Simulation summary

Within PBE+D3(BJ), rhombohedral Sn5Bi3 in R3m (remark: doubtful: it includes the strain energy of another functional's geometry) is found to have a formation enthalpy of 0.02 eV per atom.

Within r²SCAN, trigonal PbHgS2 in P3m1 (remark: doubtful: it includes the strain energy of another functional's geometry) is found to have a formation enthalpy of -0.23 eV per atom.

Within rSCAN, α-MoGe2 (remark: doubtful: it includes the strain energy of another functional's geometry) is found to have a formation enthalpy of -0.17 eV per atom.

Within SevenNet-0 (machine-learned potential), tetragonal Ba2ZrPbO6 in P4/mmm is found to have a formation enthalpy of -2.50 eV per atom.

orthorhombic NdV4FeTl7 in Imm2 was studied in PBE, where its formation enthalpy equals 0.33 eV per atom.

Within r²SCAN, WMoP2I2 in P-6m2 (remark: doubtful: it includes the strain energy of another functional's geometry) is found to have a formation enthalpy of 0.33 eV per atom.

Within PBE, orthorhombic BaNiSTe in Pmm2 (remark: doubtful: it includes the strain energy of another functional's geometry) is found to have a formation enthalpy of -0.96 eV per atom.

orthorhombic ScB7N8 in Imm2 was studied in SevenNet-0 (machine-learned potential) (remark: doubtful: it includes the strain energy of another functional's geometry), where its formation enthalpy equals -0.80 eV per atom.